Simulation summary

Task: estimate the r²SCAN result for the Va_O defect in m-HfO2 (on the O site with 4 Hf neighbours at a mean 2.20 Å, net spin 1 μB at charge -1 and 2 μB at charge -2) (remark: the spin is unsure; one charge would lose its carrier to a band; from an extrapolated curve; such values missed their lab check).
Answer: Franck–Condon relaxation energy in charge state -2 after a vertical transition from charge state -1 0.55 eV and S (q = -2, from the q = -1 geometry) 15

Q: What does ωB97X-D3(BJ) give for gaseous SiMe2Br (name: bromodimethylsilicon)?
A: The Si–C interatomic distance (central atom to ligand) is 1.872 Å, the d(Si–Br) is 2.234 Å, the Br-Si-C bond angle is 108 deg and the C-Si-C bond angle is 112 deg.